(001) MoSc₂O₆ surface (P4₂/mnm), 18.5 Å thin film / HISS / ionization potential: 5.66 eV
ZnMoO4 (P2/c), Mg substituting for Zn, 1 in 8 / HSE06 / calculated widest gap near the Fermi level: 3.765 eV / calculated gap between filled and empty levels: 3.765 eV [observed: undoped ZnMoO4 (wolframite, P2/c): band gap = 3.22 eV]
NiSrSi₂ (R3̄m) / PBEsol / formation energy: -0.61 eV per atom
TeSe (P2₁2₁2₁) / HSEsol / calculated band gap: 0.00 eV [observed: Se0.5Te0.5 (alloy, P3121): optical gap = 0.75 eV (approximate, nominal composition, optical absorption)]
PtBaAs₂O₈ (C2/m), Bi replacing As (BiAs), substituted fraction x = 1/6 / r2SCAN+D3(BJ)-ATM / substitution energy: 3.18 eV
(010) Mo₂WNb₃ surface (Cm), 8.0 Å thin film / optB88-vdW / density of states within about 0.2 eV of the Fermi level: 1.012 states/eV per atom
2H-CuYO₂ (P6₃/mmc), Br replacing O (BrO), substituted fraction x = 1/16 / PBEsol / net spin moment of the cell: 0.999 μB / largest spin moment on one atom: 0.140 μB
Al₂Mg₂Se₃Te₂ (P3̄m1), neutral Al-on-Mg antisite (AlMg), supercell of 36 atoms / PBE0 / calculated gap between filled and empty levels: 0.000 eV
GaZn₂CuTe₄ (I4̄2m) / r2SCAN / calculated widest gap near the Fermi level: 1.135 eV / calculated gap between filled and empty levels: 1.135 eV
Al₅Cu₂Ni₃ (Cmmm) / PBEsol / formation energy: -0.50 eV per atom
Al₅NP₄ (I4̄) / GFN1-xTB (tight binding) / volume: 19.4 Å³ per atom
SrCaZn2Si2 (P-3m1), neutral Si vacancy, 24-atom cell / PBEsol / density of states within about 0.4 eV of the Fermi level: 0.394 states/eV per atom
(112̄0) GaCrNbC surface (P6₃mc), 4.5 Å thin film / HSE06 / calculated band gap: 0.00 eV
Cs₃PS₃ (R3m) / HSE06 / lattice constant a: 11.14 Å / lattice constant c: 6.928 Å / density: 3.515 g/cm³ / mean distance to the nearest neighbour: 2.699 Å / mean distance from S to its nearest neighbour: 2.107 Å
(100) Zn₃MgO₄ surface (I4/mmm), 4.3 Å thin film / HSE06 / mean distance to the nearest neighbour: 2.106 Å / distance between the film's outermost nuclei: 2.209 Å / shortest distance between two atoms: 2.077 Å
Ti3W4 (R-3m), (0001) surface, 19.0 Å film / HSE12s / calculated band gap: 0.00 eV
Ba₄SbBiO (I4mm) / MACE-MPA-0 (machine-learned potential) / elastic constant C44: 12.12 GPa / Poisson's ratio (Hill average): 0.255 / longitudinal speed of sound in a polycrystal: 2.941 km/s / transverse speed of sound in a polycrystal: 1.686 km/s / elastic Debye temperature: 165.2 K
SnPbSSe (C2/m) / r2SCAN+rVV10 (remark: doubtful: the gap is so narrow that the bands may be crossed or inverted) / calculated band gap: 0.06 eV
(010) Ni₂Ti₂GeSi surface (Pmc2₁), 21.1 Å thin film / HSE06 (remark: doubtful: it includes the strain energy of another functional's geometry) / surface energy: 2.59 J/m²
Ni₃PtFeMn (P4mm) / HSE06 / net magnetic moment: 1.64 μB per atom
PbSnS3 (Pnma), (010) surface, 7.8 Å film / PBEsol / ionization potential: 6.06 eV
(001) GaMnGe surface (I4/mmm), 17.2 Å thin film / r2SCAN (remark: doubtful) / work function: 4.96 eV
(110) Co₃ZrSc₂ surface (P4/mmm), 8.8 Å thin film / HSE06 / density of states within about 0.2 eV of the Fermi level: 0.446 states/eV per atom / spin polarisation near the Fermi level: 11.52 % / largest spin moment on one atom: 1.693 μB
RbF₂ (I4/mmm) / BEEF-vdW (remark: doubtful: the average over energy may be far from the value at the Fermi level itself, and can even change the other way) / density of states within about 0.4 eV of the Fermi level: 0.880 states/eV per atom
(001) Ni₂Pt₂W surface (C2/m), 8.6 Å thin film / optB88-vdW (remark: doubtful: it includes the strain energy of another functional's geometry) / surface energy: 2.53 J/m²
M-carbon (C) (C2/m) / PBEsol / calculated widest gap near the Fermi level: 3.417 eV / calculated gap between filled and empty levels: 3.417 eV [observed: C (diamond, Fd-3m): band gap = 5.4 eV (0 K)]
RhFe₄Mo (F4̄3m) / PBEsol (remark: doubtful) / net magnetic moment: 0.97 μB per atom
(110) ZnPt₅Rh₄ surface (P4/mmm), 3.9 Å thin film / r2SCAN+SOC / work function: 5.42 eV
Ti2CoNi3Al10 (Amm2) / EAM (force field) (remark: doubtful: it relaxed to a cell whose proportions differ from the given one's by over 8%) / shear modulus (Hill average): 32.55 GPa / Young's modulus (Hill average): 84.94 GPa / highest zone-centre vibration of the computed cell: 320.6 cm⁻¹ / energy of mixing from TiNi2Al5 and TiCo2Al5 in the I4/mmm structure: 0.185 meV/atom / Poisson's ratio (Hill average): 0.305 / longitudinal speed of sound in a polycrystal: 5.371 km/s
Sn₅S₆Se₄ (P3̄m1), neutral S self-interstitial (Sᵢ), 45-atom supercell, referenced to the pure elements / SevenNet-0+D3(BJ) (machine-learned potential) / formation energy: 0.66 eV
(100) Cu₂Ni₃Co₂ surface (I4mm), 6.1 Å thin film / r2SCAN / work function: 4.40 eV
Sn5Ge10Si (P3m1), neutral Sn vacancy (site 4 of 5), 48-atom cell, from the pure elements / PET-OMat-S (machine-learned potential) / formation energy: 1.54 eV